Calculated properties

an O vacancy with added H near the interface of amorphous Al₂O₃ on β-Ga₂O₃(-201) (at a depth of 5.0 Å in amorphous Al₂O₃ from interface 1) was studied in hybrid DFT (HSE06) (remark: one site in one model; a lower structure may be missing; the passivant doesn't stay bonded at the defect; not checked against measurements), where its binding energy (positive if bound) relative to interstitial H 5.3 Å into the amorphous Al2O3 (Fermi level at the VBM of β-Ga2O3) equals -1.23 eV and its binding energy (positive if bound) relative to interstitial H 5.3 Å into the amorphous Al2O3 (Fermi level at mid-gap of β-Ga2O3) equals -1.23 eV.